{"formula": "Mn2FeAl3", "sg": "P4/mmm", "xc": "PBEsol", "a-axis lattice constant [Å]": 2.844, "unit-cell parameter c [Å]": 9.023, "theoretical density [g cm⁻³]": 5.612, "⟨dNN⟩ [Å]": 2.487, "minimum first-shell distance around Al [Å]": 2.435, "maximum first-shell Al–neighbour separation r_max [Å]": 3.139}
{"formula": "distrontium iridium tetroxide", "sg": "I4/mmm", "xc": "SevenNet-l3i5 (machine-learned potential)", "elastic constant C44 [GPa]": 46.47, "polycrystalline Poisson's ratio ν (Hill average)": 0.312, "longitudinal wave velocity of the polycrystalline aggregate [km/s]": 5.360, "transverse elastic wave velocity in the polycrystal [km/s]": 2.799, "θD^el [K]": 384.4}